Calculated properties

| Formula | Case | Theory | Remark | Result |
|---|---|---|---|---|
| amorphous In-Ga-Zn oxide (In:Ga:Zn = 2:1:1) | O vacancy (charge +1; the missing O was bonded to 2 In and 1 Ga; nearest metals Ga at 1.8 Å, In at 2.1 Å, In at 2.4 Å, In at 2.8 Å and Ga at 3.4 Å) | LAK on r2SCAN geometries | not checked against measurements; a learned potential made the glass; this form is never the stable one in HSE06 | standard deviation of the whole ESR pattern from In, Ga and H hyperfine splittings 198.5 mT; standard deviation of the whole ESR pattern from In, Ga and H hyperfine splittings (without the nucleus that adds most) 17.1 mT; participation ratio of the spin (as a share of a cell of about 170 atoms) 0.056 |
| non-crystalline In-Zn oxide of metal composition In:Zn = 1:2 | O vacancy (charge +1; the missing O was bonded to 2 In and 2 Zn; nearest metals Zn at 2.1 Å, Zn at 2.2 Å, In at 2.3 Å, In at 2.6 Å and Zn at 3.3 Å) | LAK on r2SCAN geometries | not checked against measurements; a learned potential made the glass; it may ionize in a larger cell; this form is never the stable one in HSE06 | standard deviation of the whole ESR pattern from In, Ga and H hyperfine splittings 220.2 mT; standard deviation of the whole ESR pattern from In, Ga and H hyperfine splittings (without the nucleus that adds most) 127.4 mT; participation ratio of the spin (as a share of a cell of about 160 atoms) 0.061 |